First-principles data

trigonal Ni$_{2}$In$_{3}$(0001) contact on orthorhombic BaSi$_{2}$O$_{5}$(100) / r2SCAN+rVV10 with HSE06 band edges (remark: this method failed a lab check: a barrier's change between two metals on one substrate) / electron injection barrier 2.53 eV / hole injection barrier 4.15 eV